First-principles data

We ran r2SCAN+rVV10 on the reaction P=O + HCl → P(Cl)-OH of one molecule with one P=O bond in BPSG oxide with atomic ratios B/Si = 3/14 and P/Si = 2/14 (simulation cell Si28B6P4O75) (at one 1.45 Å bond picked as typical, with the attacked P bonded to O at 1.45, O at 1.57, O at 1.57 and O at 1.58 Å, and the double bond's O to 1 P, with the molecule beside it, before it reacts) (remark: the glass is a bond-switching model) and found that its Bader charge of the attacked P is 3.78 e, its Bader charge of the double bond's O is -1.46 e, its Bader charge of the molecule's Cl is -0.43 e and its Bader charge of the transferred H is 0.40 e.